Task: estimate the PET-OMat-S (machine-learned potential) result for Cr₃SiO₈ [Pmmm] (remark: without LO-TO splitting).
Answer: highest phonon wavenumber at q = 0 (without LO–TO splitting) 743 cm-1